First-principles data

r²SCAN gives CsCl-type SnSb an enthalpy of formation of 0.28 eV atom⁻¹. revTPSS predicts that Sn3Ge8C (space group Pm) has an enthalpy of formation of 0.22 eV atom⁻¹. GGA-PBEsol predicts that monoclinic Sc4In3AlN8 (space group Pm) has an enthalpy of formation of -1.09 eV atom⁻¹. r²SCAN predicts that hexagonal LaPd5 (space group P6/mmm) has an enthalpy of formation of -0.61 eV atom⁻¹. MACE-MPA-0 (machine-learned potential) predicts that Nb2Se5 (space group Pmm2) has an enthalpy of formation of -0.39 eV atom⁻¹. RPBE predicts that NaTl-type LiZn (space group Fd-3m) has an enthalpy of formation of -0.20 eV atom⁻¹. DFT-LDA predicts that tetragonal CsBr2F (space group P4/mmm) has an enthalpy of formation of -1.69 eV atom⁻¹. RPBE predicts that trigonal TaCoCr (space group P3m1) (remark: doubtful: it includes the strain energy of another functional's geometry) has an enthalpy of formation of 0.18 eV atom⁻¹. GGA-PBE gives HfNbNi2 (space group P4/mmm) (remark: doubtful: it includes the strain energy of another functional's geometry) an enthalpy of formation of -0.21 eV atom⁻¹. Experimentally, Cr3C2 (Pnma) has a formation enthalpy of -92.1 kJ/mol (298 K). DFT-LDA predicts that orthorhombic Cr3C2 (space group Pnma) (remark: doubtful: it includes the strain energy of another functional's geometry) has an enthalpy of formation of -0.17 eV atom⁻¹. MACE-MPA-0 (machine-learned potential) gives cubic Cs3TlCl6 (space group Fm-3m) an enthalpy of formation of -1.60 eV atom⁻¹. revPBE gives WMoSi4 (space group P2) (remark: doubtful: it includes the strain energy of another functional's geometry) an enthalpy of formation of -0.34 eV atom⁻¹. GGA-PBEsol gives orthorhombic MgCdZn2O4 (space group Amm2) an enthalpy of formation of -1.63 eV atom⁻¹. GGA-PBE predicts that monoclinic Hf2CN (space group P2/m) has an enthalpy of formation of -1.43 eV atom⁻¹. GGA-PBEsol gives hexagonal TaLuS2 (space group P-6m2) an enthalpy of formation of -1.13 eV atom⁻¹. SevenNet-l3i5 (machine-learned potential) predicts that monoclinic ScNbO4 (space group P2_1) has an enthalpy of formation of -2.97 eV atom⁻¹. GGA-PBEsol gives trigonal InGa3S4 (space group P3m1) (remark: doubtful: it includes the strain energy of another functional's geometry) an enthalpy of formation of -0.61 eV atom⁻¹. PET-OMat-S (machine-learned potential) gives NiCuSn2 (space group P-6m2) an enthalpy of formation of -0.13 eV atom⁻¹. rev-vdW-DF2 gives monoclinic BiNbTe4 (space group P2_1/m) (remark: doubtful: it includes the strain energy of another functional's geometry) an enthalpy of formation of -0.17 eV atom⁻¹. GGA-PBEsol predicts that aphthitalite (K3NaS2O8) has an enthalpy of formation of -1.95 eV atom⁻¹. PET-OMat-S (machine-learned potential) gives hexagonal Au2B3 (space group P6_3/mmc) an enthalpy of formation of 0.68 eV atom⁻¹. r2SCAN+D4 predicts that rhombohedral BiSb3S3Te3 (space group R3m) (remark: doubtful: it includes the strain energy of another functional's geometry) has an enthalpy of formation of -0.20 eV atom⁻¹. optB88-vdW gives cubic CsRbSnCl6 (space group F-43m) an enthalpy of formation of -1.90 eV atom⁻¹. SevenNet-0 (machine-learned potential) gives monoclinic W7Co (space group C2/m) (remark: not the ground state) an enthalpy of formation of 0.02 eV atom⁻¹.